Calculated properties

B2 CoGa (Pm-3m), +1.5% biaxial strain in the (111) plane, other dimensions held
functional: WC
density of states within about 0.2 eV of the Fermi energy: 0.743 states/eV per atom
avg. Fermi velocity v$_{F}$: 2.557 10⁵ m/s